Simulation summary

hybrid DFT (HSE06) predicts that technetium replacing gallium in zinc-blende AsGa in No. 216 (minimum-energy configuration at every charge state) has an isotropic principal value of the elastic dipole (positive if it expands the crystal) (charge 0) of -1.0 eV.

hybrid DFT (HSE06) predicts that the Ga-F pair (Ga_Mg–F_O) in magnesium oxide (MgO) (energetically preferred configuration in each charge state) (remark: not checked against measurements) has an isotropic principal value of the elastic dipole (positive if it expands the crystal) (charge 0) of 12.9 eV.